monoclinic HfO2 (space group P21/c), interstitial C, net spin 0 μB at charge 0 and 1 μB at charge -1, in a metastable form at charge -1 by DFT (r2SCAN) (remark: a lower electronic state was found; one charge is never the lowest (negative U); the host also self-traps holes; such energies were too low in their lab check) → vertical emission energy if radiative (hole capture at charge -1) 1.77 eV
baddeleyite (ZrO2), substitutional sulfur impurity at the oxygen site, 3-fold Zr-coordinated O site, mean distance 2.09 Å, total magnetic moment 1 μB for q = +3 and 0 μB for q = +2, metastable configuration for q = +2 by DD-r2SCAN (remark: it has rearranged away from the named sites; one charge is never the lowest (negative U); such values missed their lab check) → vertical emission energy if radiative (electron capture at charge +3) 3.46 eV, vertical photoionization energy (electron release from charge +2) 5.63 eV
beta-Si3N4, substitutional phosphorus impurity at the silicon site complexed with hydrogen at an interstitial site, total magnetic moment 0 μB for q = 0 and 1 μB for q = -1 by DD-r2SCAN (remark: it has rearranged away from the named sites; one charge is never the lowest (negative U); such values missed their lab check) → vertical emission energy if radiative (electron capture at charge 0) 0.12 eV, vertical photoionization energy (electron release from charge -1) 4.12 eV, vertical emission energy if radiative (hole capture at charge -1) 2.83 eV, vertical photoionization energy (hole release from charge 0) 6.83 eV
Ge, hydrogen at an interstitial site, spin magnetic moments of 1 and 0 μB in charge states 0 and -1, respectively, metastable in charge state 0 by hybrid DFT (HSE06) (remark: one charge is never the lowest (negative U); such energies were too low in their lab check) → vertical emission energy if radiative (electron capture at charge 0) 0.60 eV, vertical photoionization energy (hole release from charge 0) 0.20 eV